formula, space group, system, functional, electronic density of states near the Fermi level (within about 0.2 eV) [states/eV per atom]
Si₆TaV₂, C222, 5 GPa, LDA+SOC, 0.478